First-principles data

Q: What does HSE06 (partly with r²SCAN force constants) + T-matrix and Boltzmann transport give for Zr replacing Ga (ZrGa) in monoclinic Ga<sub>2</sub>O<sub>3</sub> (q = +1 defects on Ga(oct) sites at 1E20/cm³, excl. free-carrier scattering) (remark: the same calculation in r2SCAN missed its lab check on dopants that give free carriers; the defect's scattering is probably a little low)?
A: The average rate of phonon scattering by defects at 1.5 THz from bond-stiffness changes alone is 0.61 ns⁻¹, the average rate of phonon scattering by defects at 2 THz from bond-stiffness changes alone is 3.2 ns⁻¹, the average rate of phonon scattering by defects at 3 THz from bond-stiffness changes alone is 44 ns⁻¹, the average rate of phonon scattering by defects at 4 THz from bond-stiffness changes alone is 65 ns⁻¹ and the average rate of phonon scattering by defects at 6 THz from bond-stiffness changes alone is 35 ns⁻¹.

Task: estimate the HSE06 result for gallium- and fluorine-doped tetragonal ZrO<sub>2</sub> (space group P42/nmc) with Ga on 3.12% of the cation sites and F on 1.56% of the anion sites (fully relaxed Zr<sub>31</sub>GaO<sub>63</sub>F supercell, one special quasi-random structure) (remark: not checked against measurements).
Answer: computed bandgap (counting any defect levels) 5.79 eV

Task: estimate the r²SCAN-D4//ωB97X-D3(BJ) result for the gas-phase dissociative ionization e⁻ + PMe2(NHtBu) → PMe(NHtBu) + CH3⁺ + 2 e⁻ (remark: not checked against measurements).
Answer: E<sub>th</sub> (thermochemical, 0 K) 12.80 eV

Task: estimate the r²SCAN with HSE06 band edges result for interstitial Zn in InAl7N8 (Cm) (an ordered alloy, with chemical potentials relative to the elements of -0.03 eV for Zn) (remark: a lower state may be missing; not checked against measurements).
Answer: ΔE<sub>f</sub>(q = +2) with the Fermi energy at the VBM -0.42 eV, ΔE<sub>f</sub>(q = 0) with the Fermi energy at the VBM 7.03 eV and E<sub>form</sub> (E<sub>F</sub> at midgap) 4.11 eV

Q: What does HSE06 give for near-interface oxygen vacancy in a-Al<sub>2</sub>O<sub>3</sub>/a-InGa<sub>3</sub>Zn<sub>2</sub>O<sub>8</sub> (d = 4.0 Å from interface 1 into a-InGa<sub>3</sub>Zn<sub>2</sub>O<sub>8</sub>, first shell 2 Ga / 1 In) (remark: one site in one model; the glass itself may hold the carrier; a nearby site is lower; a lower state of another sort isn't counted; not converged with the cell's size; a lower structure may be missing; this method missed its lab check)?
A: The Fermi level above the amorphous InGa<sub>3</sub>Zn<sub>2</sub>O<sub>8</sub> VBM at which charge states +2 and 0 have equal formation energy is 2.44 eV, the E<sub>C</sub> − E<sub>t</sub> (+2/0, a-InGa<sub>3</sub>Zn<sub>2</sub>O<sub>8</sub>) is 0.42 eV, the Fermi level above the amorphous Al<sub>2</sub>O<sub>3</sub> VBM at which charge states +2 and 0 have equal formation energy is 2.20 eV and the E<sub>C</sub> − E<sub>t</sub> (+2/0, a-Al<sub>2</sub>O<sub>3</sub>) is 3.23 eV.

Q: What does r²SCAN+rVV10 give for one W atom on free-standing graphene with a single C vacancy (where it lands, in a periodic sheet of 71 atoms)?
A: The Φ (atom side) is 3.59 eV.

Task: estimate the RPBE-D3//r²SCAN+rVV10 result for atomic F adsorbed on amorphous HfO2 with 6.7 F per nm² (coverage 0.84 per nm²) (remark: not checked against measurements; one small patch, and a learned potential made the glass; the surface is metastable, as it has a lower form).
Answer: adsorption energy E<sub>ads</sub> (negative = exothermic) -2.67 eV and adsorption energy relative to ½ F<sub>2</sub> -1.69 eV

Q: What does HSE06 give for Si at an interstitial site (Si<sub>i</sub>) in fluorite CeO<sub>2</sub> (remark: a lower state may be missing; this method missed its lab check on levels)?
A: The zero-phonon line (ZPL) for hole capture at q = +3 is 2.90 eV, the Franck–Condon shift for hole capture at charge +3 is 0.97 eV, the mean phonon energy ħω for hole capture at q = +3 is 65 meV, the lower bound to the Huang-Rhys S factor for hole capture at a centre in charge state +3 is 14.9, the ΔE<sub>b</sub> (classical, nonradiative hole capture, q = +3) is 0.96 eV and the free-to-bound emission peak (radiative hole capture, initial q = +3) is 1.93 eV.

Task: estimate the LDA on r²SCAN+rVV10 geometries result for a polar Pca2_1 Hf<sub>0.5</sub>Zr<sub>0.5</sub>O<sub>2</sub>(001) slab between the Ti faces of two TiN(111) electrodes shorted together (8 cation planes thick, ordered alloy, rock-salt TiN strained to fit the film, abrupt single-domain model, polarization counted from cubic fluorite, with 1/2 O removed for each outermost cation at its top interface, at the top electrode) (remark: the same calculation in r2SCAN+rVV10 missed its lab check; includes any change in the interface's bonding).
Answer: change in electron barrier height on polarisation reversal (pointing away from the electrode minus towards it) 0.32 eV

Q: What does transition-state theory on r²SCAN+rVV10 give for MoCl5 adsorbed on a full inhibitor layer of (dimethylamino)trimethylsilane (bound by SiMe3(NMe2) + H* → SiC3H9* + C2H7N; 2.7 per nm²) on amorphous Al<sub>2</sub>O<sub>3</sub> surface with an OH density of 7.2 nm⁻² (surface cell area 1.11 nm²) (remark: not checked against measurements; one patch of a glass that a learned potential made; the slab has a lower form; with estimated vibrations)?
A: The E<sub>a</sub>(molecular desorption, 400 °C) in the Arrhenius rate law is 0.53 eV, the log10 of the prefactor of molecular desorption in s⁻¹ at 400 °C is 16.5, the log10 of the molecular desorption rate constant in s⁻¹ at 250 °C is 11.4 and the log10 of the molecular desorption rate constant in s⁻¹ at 400 °C is 12.6.

Task: estimate the ωB97M-V//ωB97X-D3(BJ) result for CF<sub>3</sub>OCF<sub>3</sub>⁺ → CF<sub>3</sub>OCF<sub>2</sub>⁺ + F (gas phase) (parent molecule: bis(trifluoromethyl) ether) (remark: not checked against measurements).
Answer: dissociation energy at 0 K 0.52 eV

Task: estimate the HSE06 result for Li2RhAl (F-43m) (remark: not checked against measurements).
Answer: G/A (ballistic) across (001) 0.818 ×10¹⁵ S/m², G/A (ballistic) across (110) 0.769 ×10¹⁵ S/m², G/A (ballistic) across (111) 0.778 ×10¹⁵ S/m² and average Sharvin conductance per unit area over all plane orientations 0.791 ×10¹⁵ S/m²

Q: What does transition-state theory on HSE06-D3(BJ)//r²SCAN+rVV10 give for the reaction Mo(CO)6 → Mo(CO)5* + CO on AlN(0001) with three NH<sub>2</sub> and one NH<sub>3</sub> per four surface Al atoms (surface cell area 1.00 nm², p = 10 Pa) (remark: r2SCAN+rVV10 missed its lab check on sticking probabilities; the polar slab has an unscreened field)?
A: The Arrhenius activation energy at 250 °C, relative to the adsorbed state is 1.36 eV, the decadic logarithm of the rate coefficient in s⁻¹ for reaction out of the adsorbed state at 250 °C is 0.1, the lg(k<sub>rev</sub>/s⁻¹), T = 250 °C is 3.3 and the log10 of the reaction probability at 250 °C is -13.0.

Task: estimate the HSE06-D3(BJ)//r²SCAN+rVV10 with a CCSD(T) cluster correction result for the reaction Ge2H6(g) → Ge2H5* + H* (dissociative adsorption) at two bonded surface atoms (bare Si and bare Si) on otherwise hydrogen-terminated Si(110) surface (1.25 nm² supercell) (remark: not checked against measurements).
Answer: E<sub>ads</sub> before reaction (negative = bound) -0.53 eV

Q: What does RPBE//rev-vdW-DF2 give for HN(CH<sub>3</sub>)<sub>2</sub>* → CH<sub>3</sub>NHCH<sub>2</sub>* + H* on Rh(111)?
A: The activation barrier relative to the adsorbed reactant is 0.87 eV and the E<sub>TS</sub> relative to the gas-phase reactant is 0.45 eV.

Q: What does r²SCAN-D4//ωB97X-D3(BJ) give for the gas-phase reaction HfCpCl3 + Si(OH)2(OSiH3)2 → Hf(OSi(OH)(OSiH3)2)CpCl2 + HCl (second reactant: a molecular model of a geminal silanol; surface modeled: silica) (remark: not checked against measurements; the saddle lies below the separated products)?
A: The H(TS) − H(separated reactants) at 298 K on the singlet (S = 0) surface is -10.6 kJ mol⁻¹.

Task: estimate the r²SCAN+rVV10 result for the reaction APTES → Si(OEt)2(C3H8N)* + OEt* (APTES = (3-aminopropyl)triethoxysilane) on bare ruthenium(0001) (surface cell area 1.01 nm²) (remark: not checked against measurements).
Answer: ΔE<sub>r</sub> for forming the adsorbed products from the non-interacting reactants -3.08 eV

Task: estimate the r²SCAN+rVV10 result for non-polar orthorhombic (Pbcn) HfO2 with uncompensated vacancies on 4.69% of the O sites (unstrained Hf<sub>32</sub>O<sub>61</sub> supercell).
Answer: volume per cation 35.91 Å³

Task: estimate the LDA result for anatase TiO<sub>2</sub> with 1 Ti replaced by Mg plus 1 Mg interstitial per 8 f.u. (most stable arrangement identified, P1 cell fully relaxed at 0 GPa, ideal anatase axis convention with a ≤ b) (remark: not checked against measurements; includes local shifts around the defects).
Answer: average polar shift of Ti in the a direction 0.021 Å, polar displacement parallel to b averaged over titanium sites 0.016 Å and mean Ti polar displacement along the c axis 0.012 Å

Task: estimate the PBEsol on rescaled r²SCAN geometries result for S trapped at a vacancy of Cu in CuAl2 (I4/mcm) (S next to 5 Al and 1 Cu, one Al atom moved from its own site to a site of Cu, including the vacancy's formation, S taken from H2S with release of H2, removed Cu referred to the pure element) (remark: not checked against measurements).
Answer: energy of solution ΔE<sub>sol</sub> (ZPE not included) 1.19 eV and ZPE-corrected solution energy (ZPE from r2SCAN) 1.10 eV

Task: estimate the rev-vdW-DF2//r²SCAN+rVV10 result for tricarbonyl(cycloheptatriene)molybdenum adsorbed on a full inhibitor layer of aniline (bound by aniline → C6H6N* + ½ H2; 2.6 per nm²), less one molecule per cell, on bare molybdenum(110) (surface cell area 1.54 nm²) (remark: not checked against measurements; the adsorbed molecule has taken so much charge that it has all but reacted).
Answer: molecular E<sub>ads</sub>, negative for exothermic adsorption -4.71 eV

Q: What does r²SCAN+rVV10//rev-vdW-DF2 give for SiH<sub>3</sub>F* → SiH<sub>2</sub>F* + H* on W(110) (remark: the same calculation in rev-vdW-DF2 missed its lab check; it probably has a faster way to split)?
A: The activation barrier relative to the adsorbed reactant is 0.04 eV and the E<sub>TS</sub> relative to the gas-phase reactant is -3.19 eV.

Task: estimate the transition-state theory with Eckart tunneling on PBE0-D3(BJ)//ωB97X-D3(BJ) result for the gas-phase reaction MoO2Br2 + C6H5OH → MoO2(OC6H5)Br + HBr (second reactant: a molecular model of a phenolic hydroxyl; surface modeled: an oxidised carbon mask, or a resist) (remark: not checked against measurements).
Answer: log10(k<sub>∞</sub>/cm³ molecule⁻¹ s⁻¹) at 100 °C -21.6, log10(k<sub>∞</sub>/cm³ molecule⁻¹ s⁻¹) at 200 °C -20.4, log10(k<sub>∞</sub>/cm³ molecule⁻¹ s⁻¹) at 300 °C -19.5 and log10(k<sub>∞</sub>/cm³ molecule⁻¹ s⁻¹) at 400 °C -18.9

Q: What does r²SCAN-D4/SMD//B3LYP-D4 with 12 explicit outer waters give for the complexation reaction [TaF(OH)<sub>4</sub>(H<sub>2</sub>O)] + HF ⇌ [TaF<sub>2</sub>(OH)<sub>3</sub>(H<sub>2</sub>O)] + H<sub>2</sub>O in aqueous medium (remark: not checked against measurements, and ωB97M-V/SMD's mean absolute error on binding constants is 1.8 log units)?
A: The log_10 K (25 °C) is 3.7.